Simulation summary

1. BaPtAl2 (R3m, #160): GGA-PBEsol DOS near EF (about ±0.4 eV) 0.679 states/eV per atom